rev-vdW-DF2 gives Ir(c-CCHCHCHCH)(CH2CHCHCH2)* → Ir(CH2CHCHCH2)* + c-CCHCHCHCH* on Ir(100) a length of the breaking Ir-C bond in the transition state of 2.86 Å, a modulus of the imaginary harmonic frequency of the transition structure on a rigid slab of 75 1/cm, a net Bader charge on the adsorbate in the activated complex of -0.38 e and a ZPE difference between transition state and initial state of -0.05 eV.